First-principles data

According to RPBE on r²SCAN+rVV10 geometries, one Zr atom on a free-standing trigonal-prismatic (1H) MoTe2 monolayer lacking one Te atom in the upper face and the Te atom directly beneath it (remark: not checked against measurements; leaving the opening costs more; at its deepest site the atom has taken the place of one Mo, which it pushed off) has an energy barrier for passing through the monolayer from its lowest-energy site of 0.85 eV.
At the PBEsol on r²SCAN geometries level, the recoil ejection of MgF4 from the surface of initially bare MgO(100) surface with O replaced by 2 F (5.7 per nm²) (kick along the outward normal to the entire MgF4 group with the ligands it shares with neighbours, 1 Mg–O and 8 F–Mg surface bonds, Mg 0.16 Å beneath the top atom, cell area 1.41 nm², 0 K) (remark: not checked against measurements) shows a frozen-geometry removal energy E_rem of neutral MgF4 of 16.78 eV.
At the RPBE ΔSCF on r²SCAN+rVV10 geometries level, a surface O atom (bonded to Ir, and to Mo of the adsorbate; 0.9 Å above the adsorbate-free surface's top heavy atom) beside reacted MoOCl4 (split into Cl3MoO (on Ir and O) and Cl (on Ir)) on Ir(111)-(2×2) with 0.25 ML of O in fcc sites (adsorbate coverage of 0.98 per nm²) (remark: its lab check passed, but had no case like this; other products may be lower) shows an O 1s core-level binding energy relative to EF (calibrated against one experimental peak) of 530.34 eV.
At the ωB97X-D3(BJ) level, the reactant complex of the gas-phase oxidative addition Rh(EtCp)(CO) + HI → RhH(EtCp)I(CO) (spin singlet) shows a S_rel (298 K, 1 bar, separated reactants as zero) of -144.0 J/(mol K) and a Hirshfeld group charge Q of the atoms originating from the first reactant of -0.16 e.